DFT results

We ran DFT (PBEsol) on LaWN3 (Pmc2_1) (lattice fixed to that of YWN3) (remark: without LO-TO splitting) and found that its highest zone-center phonon frequency is 960 cm⁻¹.